DFT results

| crystal | symmetry | case | method | MLIP migration barrier of interstitial Cu along the lowest-energy path [eV] |
|---|---|---|---|---|
| Au₄Bi₂O₅ | Pnna | ion: Cu, by: interstitial, directions: 1 | a learned potential (on structures that it relaxed and DFT didn't) | 1.004 |
| WGd₂O₆ | P2₁2₁2₁ | ion: Cu, by: interstitial, directions: 1 | a learned potential (on structures that it relaxed and DFT didn't) | 1.506 |
| WBa₃N₄ | Pbca | ion: Cu, by: interstitial, directions: 1 | a learned potential (on structures that it relaxed and DFT didn't) | 1.178 |
| CoBa₃O₅ | I4/mcm | ion: Cu, by: interstitial, directions: 1 | a learned potential (on structures that it relaxed and DFT didn't) | 0.84 |
| BaNd2NiO5 | Immm | ion: Cu, by: interstitial, directions: 1 | a learned potential (on structures that it relaxed and DFT didn't) | 1.793 |
| ilmenite TiNiO₃ | - | ion: Cu, by: interstitial, directions: 1 | a learned potential (on structures that it relaxed and DFT didn't) | 1.818 |
| Ga₃SiCN₃ | Pm | ion: Cu, by: interstitial, directions: 1 | a learned potential (on structures that it relaxed and DFT didn't) | 1.229 |
| β-Al2TiO5 | Cmcm | ion: Cu, by: interstitial, directions: 1 | a learned potential (on structures that it relaxed and DFT didn't) | 1.268 |
| Ta₆Ca₄O₁₉ | I23 | ion: Cu, by: interstitial, directions: 1 | a learned potential (on structures that it relaxed and DFT didn't) | 1.053 |
| powellite (MoCaO₄) | - | ion: Cu, by: interstitial, directions: 1 | a learned potential (on structures that it relaxed and DFT didn't) | 1.227 |
| VSc₃O₆ | R3̄ | ion: Cu, by: interstitial, directions: 1 | a learned potential (on structures that it relaxed and DFT didn't) | 1.23 |
| AlGa₂InO₆ | C2/c | ion: Cu, by: interstitial, directions: 1 | a learned potential (on structures that it relaxed and DFT didn't) | 1.762 |
| Ti₃Pb₂O₈ | C2/m | ion: Cu, by: interstitial, directions: 1 | a learned potential (on structures that it relaxed and DFT didn't) | 0.968 |
| VTi₂O₅ | C2/c | ion: Cu, by: interstitial, directions: 1 | a learned potential (on structures that it relaxed and DFT didn't) | 0.668 |
| TiGeO₄ | Cmmm | ion: Cu, by: interstitial, directions: 1 | a learned potential (on structures that it relaxed and DFT didn't) | 0.194 |
| SrVO3Cl | Pnma | ion: Cu, by: interstitial, directions: 1 | a learned potential (on structures that it relaxed and DFT didn't) | 0.274 |
| NiGeTeO6 | P-31c | ion: Cu, by: interstitial, directions: 1 | a learned potential (on structures that it relaxed and DFT didn't) | 0.278 |
| Ti₉ScN₉ | P1̄ | ion: Cu, by: interstitial, directions: 1 | a learned potential (on structures that it relaxed and DFT didn't) | 5.45 |
| Mn₃Mg₈O₁₁ | R3̄m | ion: Cu, by: interstitial, directions: 1 | a learned potential (on structures that it relaxed and DFT didn't) | 0.057 |
| SnCoLi₂O₄ | P2/m | ion: Cu, by: interstitial, directions: 1 | a learned potential (on structures that it relaxed and DFT didn't) | 0.543 |
| V₂SmK₂RbO₈ | P3̄m1 | ion: Cu, by: interstitial, directions: 1 | a learned potential (on structures that it relaxed and DFT didn't) | 0.592 |
| NiNdB₅O₁₀ | P2₁/c | ion: Cu, by: interstitial, directions: 1 | a learned potential (on structures that it relaxed and DFT didn't) | 1.017 |
| VIn₃O₆ | Ia3̄ | ion: Cu, by: interstitial, directions: 1 | a learned potential (on structures that it relaxed and DFT didn't) | 0.341 |